Simulation summary

compound; symmetry; case; theory; remark; result
tetragonal CdAs2; I4122, no. 98; -; r2SCAN+rVV10 and r2SCAN; -; "electron Frohlich coupling 0.414; electron polaron binding 5.6 meV; electron polaron mass 0.24 m_e; hole Frohlich coupling 0.373; hole polaron binding 5.1 meV; hole polaron mass 0.22 m_e"
rhombohedral Ba3Ga(BO3)3; R-3, no. 148; 300 K; r2SCAN; -; "lattice thermal conductivity 3.0 W/(m K); isotopically pure lattice thermal conductivity 3.0 W/(m K); lattice thermal conductivity in 100 nm grains 2.0 W/(m K); lattice thermal diffusivity 1.4 mm²/s; isochoric heat capacity 2.16 MJ/(m³ K); heat capacity weighted anharmonic linewidth percent of frequency 2.2"
monoclinic La5Pt2O12; C2/m, no. 12; -; HSE06; -; "electronic permittivity 7.83; refractive index 2.80; birefringence 1.519; reflectance below the gap 0.224; electronic polarisability 48.7 Å³ per formula unit"
cubic LiGaRh4O8; F-43m, no. 216; -; r2SCAN; -; "rms displacement along one axis at 298 K (Li) 0.103 Å; rms displacement along one axis at 298 K (Ga) 0.063 Å; rms displacement along one axis at 298 K (Rh) 0.054 Å; rms displacement along one axis at 298 K (O) 0.069 Å"
TaO(PO4); P4/n; electrons; r2SCAN + SOC; -; "highest power factor over relaxation time (300 K) 19 ×10¹⁰ W/(m K² s); highest power factor over relaxation time (600 K) 43 ×10¹⁰ W/(m K² s); highest power factor over relaxation time (900 K) 58 ×10¹⁰ W/(m K² s)"
orthorhombic Cs2BeCrS4; Fddd, no. 70; 300 K; r2SCAN+rVV10; -; "lattice thermal conductivity (a) 2.6 W/(m K); lattice thermal conductivity (b) 0.81 W/(m K); lattice thermal conductivity (c) 0.51 W/(m K)"
monoclinic Au3P11; Cm, no. 8; -; r2SCAN; -; "highest phonon frequency 481 cm-1; mean phonon frequency 256 cm-1; Debye temperature of the mean phonon frequency 491 K; widest phonon gap 7 cm-1; zero point energy 47.6 meV/atom; isochoric specific heat at 298 K 0.321 J/(g K)"
Ag3WO3F3; R3; -; r2SCAN; -; highest polar longitudinal frequency 894 cm-1
orthorhombic CH3CsN2O; P212121, no. 19; -; r2SCAN+rVV10; -; "mean on site force constant (Cs) 39 N/m; mean on site force constant (C) 863 N/m; mean on site force constant (O) 379 N/m; mean on site force constant (N) 675 N/m; mean on site force constant (H) 253 N/m"
triclinic C12H12Br2CdN2O2; P-1, no. 2; hole transport; r2SCAN + SOC; The holes are so heavy that they may hop rather than move in bands, which the calculation assumes; "Seebeck coefficient at 300 K (doping 1e+18 per cm³) 705 μV/K; Seebeck coefficient at 300 K (doping 1e+19 per cm³) 507 μV/K; Seebeck coefficient at 300 K (doping 1e+20 per cm³) 309 μV/K; Seebeck coefficient at 300 K (doping 1e+21 per cm³) 123 μV/K"
LiSrN; P42/mmc; -; r2SCAN; -; "mean on site force constant (Li) 74 N/m; mean on site force constant (Sr) 109 N/m; mean on site force constant (N) 104 N/m"
triclinic C7H5KO5S; P-1, no. 2; -; r2SCAN and r2SCAN+rVV10; -; "electronic permittivity 2.72; ionic permittivity 1.55; refractive index 1.65; birefringence 0.321; reflectance below the gap 0.060; electronic polarisability 18.0 Å³ per formula unit"